{"compound": "interface of β-Ga2O3 with β-(Al0.125Ga0.875)2O3, pseudomorphic on β-(Al0.125Ga0.875)2O3(001)", "method": "a dielectric-dependent hybrid+SOC", "electron barrier from the first layer into the second [eV]": 0.181, "calculated first layer's gap [eV]": 5.102, "calculated second layer's gap [eV]": 5.297}
{"compound": "NbNi3/β-Ga2O3(100) Schottky contact", "method": "DFT (r2SCAN)", "interface energy [J/m²]": -0.13}